| Crystal | Case | Functional | Remark | Result |
|---|---|---|---|---|
| H-terminated Si(110) | reaction SiHCl3(g) + H* → SiHCl2* + HCl(g) (exchange with a surface group; the two bonds swap partners) at a surface Si atom, A = 1.25 nm² per surface cell | RPBE//r2SCAN+rVV10 | not checked against measurements | barrier height referenced to the adsorbed state 2.80 eV; transition-state energy relative to the separated reactants 2.96 eV; E_a,rev (from adsorbed products) 1.82 eV; overall energy barrier including desorption (largest rise from any state to a later one) 2.96 eV |
| interstitial O in amorphous InGaZnO4 (cooled at 3 K/ps) | at a site where it rests at charge 0 as a peroxide ion, with O bonded to Zn at 2.05 Å, In at 2.24 Å, In at 2.26 Å, and O bonded to In at 2.13 Å, In at 2.17 Å, Fermi level at the conduction band minimum, against ½O2 | DD-PBE0 | a learned potential made the glass; not checked against measurements, and a related check on crystals missed; a single hole may be bound too weakly; one site in one model; includes a lasting rearrangement of the glass | defect formation energy E^f[X^q] for q = -1 0.19 eV |